Simulation summary

BaMg2Sn2 (space group P4/nmm) / r2SCAN meta-GGA / ⟨ε_2^inter⟩ (800–2500 nm) 9.8
Ag5Au7 (space group C2/m) / r2SCAN meta-GGA / ⟨ε_2^inter⟩ (800–2500 nm) 21
CaRhGaGe2 (space group I-4m2) / r2SCAN meta-GGA / ⟨ε_2^inter⟩ (800–2500 nm) 28
Nb3MoRu2 (space group Cmmm) / r2SCAN meta-GGA / ⟨ε_2^inter⟩ (800–2500 nm) 48
Y8Ge3Se4S (space group R-3m) / r2SCAN meta-GGA / ⟨ε_2^inter⟩ (800–2500 nm) 4.2
CaCo2SiC (space group Cmcm) / r2SCAN meta-GGA / ⟨ε_2^inter⟩ (800–2500 nm) 23
Ti7NbN8 (space group Fm-3m) / r2SCAN meta-GGA / ⟨ε_2^inter⟩ (800–2500 nm) 14
Ba4Pt3Au (space group Pmm2) / r2SCAN meta-GGA / ⟨ε_2^inter⟩ (800–2500 nm) 8.0
YPd2Au5 (space group Pbam) / r2SCAN meta-GGA / ⟨ε_2^inter⟩ (800–2500 nm) 42
Ta2ZnAl (space group Amm2) / r2SCAN meta-GGA / ⟨ε_2^inter⟩ (800–2500 nm) 32
Ba3Pd2Au4 (space group C2/m) / r2SCAN meta-GGA / ⟨ε_2^inter⟩ (800–2500 nm) 11
IrAu3Zn4 (space group P4/mmm) / r2SCAN meta-GGA / ⟨ε_2^inter⟩ (800–2500 nm) 43